DFT results

## CuSO4 in F-43m
WC results
density of states N(E) averaged over approximately E_F ± 0.2 eV: 0.982 states/eV per atom
spin polarisation near the Fermi level: -97.36 %
largest on-site spin moment: 0.542 μ_B
experimental value: CuSO4 (CuSO4 type, Pnma): ordered moment 0.8 μB (for Cu, neutron diffraction)

## WF3 (tungsten trifluoride) in No. 167
DFT (PBEsol) results
density of states N(E) averaged over approximately E_F ± 0.2 eV: 0.997 states/eV per atom

## B2 PtTi in No. 221
DFT-LDA results
density of states N(E) averaged over approximately E_F ± 0.2 eV: 1.400 states/eV per atom
mean magnitude of the group velocity on the Fermi surface: 4.001 10⁵ m/s

## rock-salt titanium nitride
DFT (PBEsol) results
density of states N(E) averaged over approximately E_F ± 0.2 eV: 0.419 states/eV per atom
mean magnitude of the group velocity on the Fermi surface: 7.113 10⁵ m/s

## GaIn4Sb5 in No. 160, external pressure of 6 GPa
PBE+D3(BJ) results
remark: doubtful
density of states N(E) averaged over approximately E_F ± 0.2 eV: 0.022 states/eV per atom

## TaSr2NaS6 in No. 225
PW91 results
density of states N(E) averaged over approximately E_F ± 0.2 eV: 0.767 states/eV per atom

## NbHfCN in No. 123
WC results
density of states N(E) averaged over approximately E_F ± 0.2 eV: 0.361 states/eV per atom
mean magnitude of the group velocity on the Fermi surface: 7.782 10⁵ m/s

## MgBaAs in No. 139
DFT (PBE) results
density of states N(E) averaged over approximately E_F ± 0.2 eV: 0.563 states/eV per atom

## Ru5Pt in No. 47, in the PtNi5 lattice
DFT (PBE) results
density of states N(E) averaged over approximately E_F ± 0.2 eV: 0.833 states/eV per atom

## Ag2In4Sn in I4mm, +2.4% biaxial strain in the (100) plane
r2SCAN meta-GGA results
density of states N(E) averaged over approximately E_F ± 0.2 eV: 0.412 states/eV per atom

## L12 Pt3Sn in Pm-3m, at 8 GPa
r2SCAN meta-GGA results
density of states N(E) averaged over approximately E_F ± 0.2 eV: 0.267 states/eV per atom
mean magnitude of the group velocity on the Fermi surface: 3.328 10⁵ m/s

## In2TeS in No. 166, external pressure of 1 GPa
DFT (PBE) results
density of states N(E) averaged over approximately E_F ± 0.2 eV: 0.507 states/eV per atom
mean magnitude of the group velocity on the Fermi surface: 7.068 10⁵ m/s